Computed values

crystal; space group; case; functional; remark; result
(010) Na5InO4 surface; No. 59; 11.4 Å slab; HSE06; -; surface formation energy 0.72 J m⁻²
MgSc6HfO12; No. 5; neutral point defect Hf_{Sc} (site 2 of 4), supercell of 40 atoms; PBEsol; -; "net spin magnetic moment per cell 1 μB; largest local magnetic moment (spin contribution) 0.159 μB"
ordered Hf0.5Ti0.5SSe; No. 6; -; r²SCAN+rVV10; doubtful: it includes the strain energy of another functional's geometry; ΔH_f -1.56 eV per atom
Ag5Al7; No. 6; -; r²SCAN+SOC; -; density of states within about 0.4 eV of the Fermi energy 0.277 states/eV per atom
VW5Mo6; No. 71; point defect Pb_{Mo} (next to 2 V and 6 W), substitution level 1/12; PBEsol; doubtful: it relaxed to a cell whose proportions differ from the given one's by over 8%; density of states within about 0.4 eV of the Fermi energy 0.571 states/eV per atom
Ta4SnC2P; -; (11-20) film, thickness ≈ 8 Å, indices referred to the ordered cell, Ge substituted for the outermost Sn; optB88-vdW; -; density of states within about 0.2 eV of the Fermi energy 0.587 states/eV per atom
Sc4RhPt2Pd; No. 166; point defect Al_{Pt}, substitution level 1/8; BEEF-vdW; -; substitutional energy 1.59 eV
ZrPdAs; P63/mmc; neutral Zr vacancy (site 1 of 2), 36-atom cell, from the pure elements; r²SCAN; -; ΔE_f 2.44 eV
rubidium pentafluoroantimonate; No. 63; point defect Pb_{Sb}, substitution level 1/4; r²SCAN+rVV10; -; "net spin magnetic moment per cell 1 μB; largest local magnetic moment (spin contribution) 0.160 μB"
(100) YCuBC surface; No. 129; 5.3 Å slab; HSE06; doubtful: it includes the strain energy of another functional's geometry; surface formation energy 2.02 J m⁻²
ordered In0.6Al0.4As; No. 12; neutral point defect Vac_{As} (site 1 of 3), supercell of 30 atoms; HSE06; -; density of states within about 0.4 eV of the Fermi energy 0.269 states/eV per atom
(001) CaCu2In surface; No. 51; 21.5 Å slab; HISS; -; work function Φ 3.53 eV
Zr2MoRh; No. 225; neutral point defect Mo_{Rh}, supercell of 32 atoms; LDA; doubtful; density of states within about 0.4 eV of the Fermi energy 0.886 states/eV per atom
Cs2IrClBr5; I4mm; (100) surface, 11.0 Å film; r²SCAN; -; surface formation energy 0.11 J m⁻²
Sr2HfPtO6; No. 12; neutral point defect Vac_{Sr}, supercell of 30 atoms; HSE06; doubtful: the run may have ended in a false, metastable or unconverged electronic or spin state; "calculated largest E_g near the Fermi energy 2.889 eV; calculated HOMO-LUMO gap 0.000 eV"
W3GeSi5; I4mm; (110) surface, 6.8 Å film; N12; doubtful: it includes the strain energy of another functional's geometry; surface formation energy 2.58 J m⁻²